Calculated properties

We ran r²SCAN on the (21-31) twinning boundary in Ru (hcp) (remark: this method missed its lab check) and found that its grain boundary energy is 1.965 J/m^2 and its excess volume divided by interface area, δV is 0.30 Å. When a-Al$_{2}$O$_{3}$/a-SiO$_{2}$ interface with a nearby oxygen vacancy (at a depth of 0.5 Å in amorphous SiO$_{2}$ from interface 1, with 1 Al and 1 Si nearest neighbors, E$_{F}$ = E$_{VBM}$ of a-Al$_{2}$O$_{3}$, relative to molecular O$_{2}$) is calculated with r²SCAN (remark: one site in one model; not checked against measurements), the formation energy, charge state +2 is 3.07 eV, the formation energy, charge state +1 is 4.70 eV and the formation energy, charge state 0 is 5.40 eV. We ran PBE0-D3(BJ)//ωB97X-D3(BJ) on the loss of F⁻ from SiF$_{2}$(SH) on gas-phase electron attachment to leave neutral SiF(SH) (remark: not checked against measurements) and found that its reaction threshold energy from thermochemistry at 0 K is 1.41 eV. We ran LAK on HfWSi (space group Pnma) (r²SCAN geometry, b < a < c setting) and found that its G/A (ballistic) across (001) is 0.355 ×10¹⁵ S/m², its G/A (ballistic) across (100) is 0.413 ×10¹⁵ S/m², its G/A (ballistic) across (010) is 0.298 ×10¹⁵ S/m², its G/A (ballistic) across (110) is 0.319 ×10¹⁵ S/m², its G/A (ballistic) across (101) is 0.385 ×10¹⁵ S/m² and its G/A (ballistic) across (011) is 0.299 ×10¹⁵ S/m².